Calculated properties

amorphous Si3N4 with 4.3 NH2 and 4.3 NH per nm², etch step (*N)2SiF2 + H2O(g) → (*N)SiF2(OH) + *NH (H2O breaking the Si-N back bond; once the site has reacted with 1 HF), at the Si that starts bonded to F at 1.59, F at 1.60, N at 1.72 and N at 1.73 Å, whose 1.72 Å bond breaks, 1.16 nm² cell
functional: HSE06-D3(BJ)//r2SCAN+rVV10
remark: one patch of a glass that a learned potential made; one site of one small amorphous model; the surface is metastable, as it has a lower form
theoretical pre-reaction bandgap of the thin slab with surface states: 4.62 eV
slab valence band maximum (VBM) including surface states, relative to vacuum, before reaction: -5.64 eV
lowest unoccupied level of the slab relative to the vacuum level before reaction: -1.02 eV

SiHOC(CH3)(CHC(CH3)(O)) adsorbed on Ru/Si-terminated CsCl-type RuSi(110)
functional: optB88-vdW//rev-vdW-DF2
remark: the same calculation in rev-vdW-DF2 missed its lab check
formation energy (gas-phase reference states: CH4, H2O, SiH4, H2): 3.36 eV

ZnF2(110) slab, reaction Zn(PMe3)* + 2 F* → Zn vacancy + ZnF2(PMe3)(g) at a top Zn atom (originally bonded to 5 F), 1.65 nm² cell
functional: ωB97M-V//r2SCAN+rVV10
remark: not checked against measurements
E_des of the etch product: 4.71 eV

gas-phase dissociation SiH3(nBu) → SiH3 + nBu
functional: ωB97M-V//ωB97X-D3(BJ)
remark: not checked against measurements
dissociation energy at 0 K: 3.66 eV

B4 ZnO, Sn-Sn pair (Sn_Zn–Sn_Zn), charge +2
functional: DFT (r2SCAN)
remark: such values missed their lab check
initial-state O 1s BE shift vs. pristine bulk (one atom, 1.6 Å from defect center): 1.33 eV
initial-state ΔEB(O 1s) w.r.t. perfect crystal (avg. of 3 atoms at r = 2.6 Å from defect center, lower-valued of 2 site types at this r): 1.40 eV
O 1s BE shift vs. defect-free bulk in the initial-state approximation (single atom 2.6 Å from the defect centre, higher-valued of 2 environments at this distance): 1.46 eV
initial-state EB(defective) − EB(pristine) for O 1s, averaged over 2 atoms 3.3 Å from the defect center: 1.58 eV
initial-state EB(defective) − EB(pristine) for O 1s, averaged over 2 atoms 3.6 Å from the defect center: 0.84 eV

WC [P-6m2], interstitial Mo
functional: PBEsol on r2SCAN geometries
remark: not checked against measurements
Mo defect formation energy (reference: elemental bulk Mo): 11.00 eV

the gas-phase dissociative ionization e⁻ + MoH6 → MoH5⁺ (rearranged) + H + 2 e⁻
functional: PBE0-D3(BJ)//ωB97X-D3(BJ)
remark: not checked against measurements
thermochemical threshold Eth(0 K): 9.93 eV

aqueous C2H6O7P2²⁻, singlet, protonated at alcohol O and phosphoryl O ×2; ligand, in any protonation state: 1-hydroxyethane-1,1-diphosphonate
functional: B3LYP-D4/C-PCM with no outer waters
length of the O–H bond to the most positive H atom: 0.972 angstrom
zero point energy EZP: 276.3 kJ mol⁻¹

AlF on Al-terminated Al3Ti(110)
functional: RPBE//rev-vdW-DF2
remark: the same calculation in rev-vdW-DF2 missed its lab check on binding energies
ΔG of adsorption at 200 °C and a pressure of 10 Pa, harmonic adsorbate model: -0.52 eV
ΔG of adsorption at 300 °C and a pressure of 10 Pa, harmonic adsorbate model: -0.29 eV
ΔG of adsorption at 400 °C and a pressure of 10 Pa, harmonic adsorbate model: -0.07 eV

the gas-phase dissociation Ir(C5Me5)(cod)⁺ → Ir(cod)⁺ + C5Me5, cod: 1,5-cyclooctadiene
functional: ωB97M-V//ωB97X-D3(BJ)
remark: not checked against measurements
dissociation energy (T = 0 K): 4.82 eV

am-InGaZnO4, Ga atom (bonded to 4 O; 3.87 Å from the defect) at interstitial H (charge -1; as a hydroxyl; nearest metals Zn at 2.2 Å, Zn at 2.3 Å, Ga at 2.4 Å, In at 2.7 Å and In at 3.0 Å)
functional: HSE06 on r2SCAN geometries
remark: such values missed their lab check; a learned potential made the glass; it may ionize in a larger cell; metals trap two of the electrons, and in HSE06 such forms are almost never as stable as charge +1; includes a lasting rearrangement of the glass
gallium-71 quadrupolar coupling C_Q: 14.5 MHz

wurtzite Al0.75Sc0.25N with P on 8.33% of the anion sites, stress-free, one quasi-random Al36Sc12P4N44 cell
functional: hybrid DFT (HSE06)
remark: the same calculation in r2SCAN+rVV10 missed its lab check
ε∞,⊥: 5.06
electronic contribution-only relative permittivity ε∞,33, 3 ∥ c: 5.41

interstitial Se inside the layer of free-standing Janus 2H-WSSe monolayer
functional: dielectric-dependent range-separated hybrid r2SCAN
favored charge state with the Fermi energy at the gap centre: 0.00 e
most positive thermodynamically stable charge: 2 e
smallest stable q (signed): -1 e

amorphous phase of In-Ga-Zn-O with 1:3:6 cation stoichiometry, mean spectrum of 8 random O atoms, defect-free, quenched sample 2, 1 eV broadening, energy scale calibrated to ZnO's measured peak
functional: r2SCAN with half a core hole
remark: such values missed their lab check; a learned potential made the glass
O K-edge onset energy (σ = 0.25 Mb): 532.40 eV
O K-edge XAS centroid (528–548 eV): 538.93 eV
O K-edge absorption peak energy (single peak): 536.0 eV

the reaction Si3H8* → SiH3SiH2SiH2* + H* on Ni/Si-terminated NiSi(111) precovered with 2.6 Si per nm², 1.16 nm² cell
functional: r2SCAN+rVV10//rev-vdW-DF2
remark: not checked against measurements
surface reaction energy ΔE, each adsorbate in its own cell: -0.97 eV

reaction Rh(EtCp)* → Rh* + (EtCp)* on Rh(111)
functional: rev-vdW-DF2
remark: this method puts whole depositions too far uphill
surface reaction energy ΔE, each adsorbate in its own cell: 0.17 eV